First-principles data

La2Rh4AgAs3 (space group C222), Cu substituting for Rh (site 2 of 3), 1 in 12 by PBEsol → density of states within about 0.4 eV of the Fermi level 0.567 states/eV per atom
Pt1 Te4 Ti1 (space group P-3m1), neutral V_Te (next to 3 Pt), 24-site supercell by optB88-vdW → density of states within about 0.4 eV of the Fermi level 0.565 states/eV per atom
CdGa2HfO6 (space group P-3m1) by PBEsol → lowest optical phonon at the zone centre (negative if imaginary) 66.73 cm⁻¹
N4 Ta2 Y1 (space group Cmcm) by r2SCAN → lattice constant a 3.114 Å, lattice constant b 10.17 Å, lattice constant c 10.32 Å
B1 Hf1 (space group Cmcm), (100) surface plane, 10.5 Å thick by HSE06 → calculated band gap 0.00 eV; vs measured: bulk B1 Hf1 (phase not stated): band gap = 0 eV (a metal, no gap)
Na1 O6 Sr1 Ta2 (space group Cmmm), neutral O_i, 30-site supercell by HSE06 → density of states within about 0.4 eV of the Fermi level 0.087 states/eV per atom
B1 Nb1 W1 (space group Cmcm), (100) surface plane, 9.7 Å thick by HSE06 (remark: doubtful: it includes the strain energy of another functional's geometry) → surface energy 4.37 J/m²
PdAuAg (space group C2), (100) surface, 6.9 Å film by r2SCAN → work function 4.96 eV